According to r2SCAN+rVV10, Lu$_2$H$_5$ (space group No. 166) has a cell volume per atom of 9 Å³ per atom.
At the r2SCAN level, TiCoH$_3$ (space group No. 63) shows a cell volume per atom of 7 Å³ per atom.